Cs4 O4 Sn1 [#12] by r2SCAN meta-GGA => energy of formation -1.44 eV/atom
LuCuAl4Ge2 [R-3m] by r2SCAN meta-GGA => energy of formation -0.38 eV/atom
ordered BaSn$_{0.5}$Ge$_{0.5}$O$_{3}$ [#123] by optB86b-vdW (remark: doubtful: it includes the strain energy of another functional's geometry) => energy of formation -2.43 eV/atom
ZrNbMo2Si2 [Pmn21] by DFT (PBEsol) => energy of formation -0.66 eV/atom
Ag7Pb [Fm-3m] by WC => energy of formation 0.07 eV/atom
ordered YAl$_{0.5}$In$_{0.5}$N$_{2}$ [#65] by PET-OMAD-S (machine-learned potential) => energy of formation -1.02 eV/atom
Gd1 Si1 Zn1 [#187] by HSE06 hybrid DFT => energy of formation -0.65 eV/atom
ordered Mg$_{0.4}$Cd$_{0.4}$Zn$_{0.2}$Te [#8] by DFT-LDA (remark: doubtful: it includes the strain energy of another functional's geometry) => energy of formation -0.46 eV/atom
Cu1 Ni5 Zn2 [#139] by r2SCAN meta-GGA => energy of formation -0.09 eV/atom
Lu2 Na1 Nb1 O6 [#14] by DFT (PBEsol) => energy of formation -3.03 eV/atom
Al2 Co1 Fe1 [#123] by DFT (PBEsol) => energy of formation -0.49 eV/atom
Ga2 In2 Sb1 Te3 [#44] by PET-OMat-S (machine-learned potential) => energy of formation -0.17 eV/atom